DFT results

We ran SCAN on trigonal BaSb₂Si (P3m1) (on the lattice of EuSiSb2) and found that its density of states N(E) averaged over approximately EF ± 0.2 eV is 0.798 states/eV per atom and its average Fermi velocity is 3.419 10⁵ m/s.

We ran LDA on hexagonal BiCd₂ (P6/mmm) (remark: doubtful) and found that its density of states N(E) averaged over approximately EF ± 0.2 eV is 0.543 states/eV per atom.

We ran WC on face-centered cubic Hf and found that its density of states N(E) averaged over approximately EF ± 0.2 eV is 1.428 states/eV per atom and its average Fermi velocity is 4.789 10⁵ m/s.

We ran LDA on orthorhombic ordered InAs₀.₅Sb₀.₅ (Pmm2) and found that its density of states N(E) averaged over approximately EF ± 0.2 eV is 0.395 states/eV per atom.

We ran PBE on monoclinic AsINb (Cm) and found that its density of states N(E) averaged over approximately EF ± 0.2 eV is 0.561 states/eV per atom.

When orthorhombic MoSi₄Ti (Amm2) is calculated with PBE, the density of states N(E) averaged over approximately EF ± 0.2 eV is 0.618 states/eV per atom.

We ran PBE on trigonal Mn₂O₆ScY (P-3m1) and found that its density of states N(E) averaged over approximately EF ± 0.2 eV is 0.127 states/eV per atom, its spin polarization near EF is 1.08 % and its highest spin magnetic moment among all atomic sites is 3.516 μB.

We ran LDA on NiPd (P-3m1) (-2.25% uniaxial strain along [1-100]) and found that its density of states N(E) averaged over approximately EF ± 0.2 eV is 2.033 states/eV per atom, its average Fermi velocity is 1.966 10⁵ m/s, its spin polarization near EF is -74.36 % and its highest spin magnetic moment among all atomic sites is 0.789 μB.